HSE06 run on W3As4 (No. 139) finished: V/N = 15.7 Å³ per atom
PBEsol+SOC run on CuCo4Zr (No. 216), spins parallel finished: density of states within about 0.2 eV of the Fermi energy = 1.393 states/eV per atom, maximum spin magnetic moment on a single atom = 1.116 μ_B, largest orbital moment magnitude on any atom = 0.076 μ_B
r²SCAN run on BiYC3N6 (No. 8) finished: m_h* (harmonic average over directions) = 0.342 mₑ, optical transition energy (median) = 5.801 eV
rVV10 run on Cd2Pb4Se5Te (No. 164) finished: m_h* (harmonic average over directions) = 0.229 mₑ
r²SCAN run on Co2Ni3Si10 (Immm) finished: enthalpy of formation = -0.42 eV/atom
HSE06 run on Sc3ZnN (Cmcm) finished: enthalpy of formation = -0.97 eV/atom
HSE12s run on MnCoFe (No. 62), +2% uniaxial strain along [010] finished: theoretical energy gap = 0.00 eV
PBEsol run on WTiCs2N4 (No. 82) finished: CBM effective mass = 0.43 mₑ